Simulation summary

crystal; symmetry; system; functional; result; expt.
pyrite-type magnesium fluoride; -; at 2 GPa; DFT (r2SCAN); "cell parameter a 4.892 angstrom; crystal density 3.536 g/cm³; average nearest-neighbour interatomic distance 1.998 angstrom; shortest bond length from Mg to its first coordination sphere 1.998 angstrom; maximum distance from Mg to its first-shell neighbors 1.998 angstrom; relative volume variation -1.592 %"; MgF2 (sellaite, P42/mnm) at ambient pressure: density 3.18 g/cm³
B2NP; P-4m2; at 2 GPa; hybrid DFT (HSE06); "cell parameter a 2.876 angstrom; c-axis lattice parameter 4.116 angstrom; crystal density 3.248 g/cm³; average nearest-neighbour interatomic distance 1.722 angstrom; shortest bond length from P to its first coordination sphere 1.879 angstrom; maximum distance from P to its first-shell neighbors 1.879 angstrom"; -